{"formula": "orthorhombic BiMnHfO5", "sg": "Pbam, No. 55", "xc": "r2SCAN+U", "ΔHf [eV per atom]": -2.45}
{"formula": "monoclinic Cu2NiGeO4", "sg": "P2/m, No. 10", "xc": "r2SCAN+U", "theoretical energy gap [eV]": 1.46}
{"formula": "trigonal InSbSi2Se6", "sg": "P-31c, No. 163", "xc": "r2SCAN+rVV10", "cell volume per atom [Å^3/atom]": 25.7}
{"formula": "LaRu2Ga2B", "sg": "P4/mmm", "xc": "DFT-PBEsol", "bulk elastic modulus [GPa]": 152}